DFT results

At the DFT (PBE) level, In₂BAs₃ [P3m1] (uniaxially strained by -0.5% along [0001]) shows a N(E) within ~0.2 eV of E_F of 0.066 states/eV per atom.

At the DFT (PBE) level, Cu2TiPd [P4/mmm] (on the lattice of Cu2ZrPd) shows a N(E) within ~0.2 eV of E_F of 1.177 states/eV per atom and an average Fermi velocity of 2.387 10⁵ m/s.

At the DFT (PBE) level, ZnPb3 [Fm-3m] shows a N(E) within ~0.2 eV of E_F of 0.488 states/eV per atom and an average Fermi velocity of 10.06 10⁵ m/s.

According to WC, Sr₂TiFeO₆ [Fm3̄m] (remark: doubtful) has a N(E) within ~0.2 eV of E_F of 0.341 states/eV per atom, a near-E_F spin polarization of -98.81 % and a largest atomic spin magnetic moment of 1.647 μB.

According to DFT (PBEsol), Ag₂CdPb [Fm3̄m] (fixed Li₂CdPb cell) has a N(E) within ~0.2 eV of E_F of 0.306 states/eV per atom, an average Fermi velocity of 11.45 10⁵ m/s, a C11 of 108.1 GPa, a C12 of 114.4 GPa and a C44 of 20.81 GPa.

At the r2SCAN meta-GGA level, bcc zirconium shows a N(E) within ~0.2 eV of E_F of 1.768 states/eV per atom and an average Fermi velocity of 4.096 10⁵ m/s.

At the AM05 level, arsenic [Im3̄m] shows a N(E) within ~0.2 eV of E_F of 0.512 states/eV per atom and an average Fermi velocity of 15.13 10⁵ m/s.

At the rVV10 level, dihafnium nitride [P4₂/mnm] shows a N(E) within ~0.2 eV of E_F of 0.425 states/eV per atom.

At the DFT-LDA level, Ba₂Ti₂Se₃Te₃ [P6̄m2] (pressure: 2 GPa) (remark: doubtful) shows a N(E) within ~0.2 eV of E_F of 0.435 states/eV per atom.

According to r2SCAN meta-GGA, a 2D slab of LaZrBr₂ (in-plane strain: +2.4%, biaxial) has a N(E) within ~0.2 eV of E_F of 1.070 states/eV per atom, an E_strain of 7.572 meV per atom and an average in-plane stress (tensile positive) of 1.715 N/m.

At the DFT (PBEsol) level, SrCaRu₂O₆ [Imm2] (uniaxially strained by +1.5% along [100]) shows a N(E) within ~0.2 eV of E_F of 0.541 states/eV per atom, a near-E_F spin polarization of -21.97 %, a largest atomic spin magnetic moment of 0.953 μB, an E_strain of 1.476 meV per atom and an axial stress under uniaxial loading (tensile positive) of 2.771 GPa.

At the DFT (PBE) level, RhCo₃ [Cmmm] (sheared by +1.5% between the [001] and [010] axes) shows a N(E) within ~0.2 eV of E_F of 1.313 states/eV per atom, a near-E_F spin polarization of -50.54 %, a largest atomic spin magnetic moment of 1.798 μB, an E_strain of 1.176 meV per atom and a shearing stress (τ) of 2.135 GPa.

According to r2SCAN meta-GGA, Cs₂PbSiO₄ [P3̄m1] has a N(E) within ~0.2 eV of E_F of 0.499 states/eV per atom.

At the LAK level, W3Mo2 [C2/m] (+0.8% biaxial strain in the (001) plane) shows a N(E) within ~0.2 eV of E_F of 0.427 states/eV per atom.

At the SCAN level, CuScO2 [P4/mmm] shows a N(E) within ~0.2 eV of E_F of 0.293 states/eV per atom and an average Fermi velocity of 5.295 10⁵ m/s.

At the DFT (PBE) level, Ag₂CuSn [P3m1] shows a N(E) within ~0.2 eV of E_F of 0.307 states/eV per atom and an average Fermi velocity of 10.59 10⁵ m/s.

At the DFT (PBE) level, CaLaPd₄Ge₄ [C2/m] (uniaxially strained by +1.5% along [010]) shows a N(E) within ~0.2 eV of E_F of 0.520 states/eV per atom.

According to rSCAN, LiIrGa2 [Fm-3m] (-3% biaxial strain in the (001) plane) has a N(E) within ~0.2 eV of E_F of 0.357 states/eV per atom and an average Fermi velocity of 8.396 10⁵ m/s.

At the SCAN level, VNbO₄ [I4̄m2] shows a N(E) within ~0.2 eV of E_F of 0.185 states/eV per atom and a largest atomic spin magnetic moment of 1.777 μB.

At the DFT-LDA level, TiNiGeSi [Pm] (+3% uniaxial strain along [100]) shows a N(E) within ~0.2 eV of E_F of 0.579 states/eV per atom.

At the DFT (PBEsol) level, Mn4FeNiB4 [C2/m] shows a N(E) within ~0.2 eV of E_F of 0.895 states/eV per atom, a near-E_F spin polarization of 15.55 % and a largest atomic spin magnetic moment of 1.655 μB.

At the DFT (PBEsol) level, MgCuSn [F4̄3m] shows a N(E) within ~0.2 eV of E_F of 0.337 states/eV per atom, an average Fermi velocity of 10.07 10⁵ m/s, a VRH shear modulus G of 39.29 GPa, a modulus of elasticity (Hill average) of 99.88 GPa, a C11 of 123.3 GPa and a C12 of 47.44 GPa.

At the DFT (PBE) level, Sr₂GaVN₄ [P4mm] shows a N(E) within ~0.2 eV of E_F of 0.088 states/eV per atom.

At the DFT (PBEsol) level, TaZrCN [P4/mmm] (fixed TaNbCN cell) shows a N(E) within ~0.2 eV of E_F of 0.298 states/eV per atom and an average Fermi velocity of 9.376 10⁵ m/s.